DFT results

Q: What does DFT (PBEsol) give for ordered Mg₀.₅Cd₀.₅HfRe₂Fe₂ in P1, no. 1?
A: The mean nearest-neighbour (NN) distance of cadmium for a coordination number of 16 is 2.975 Å.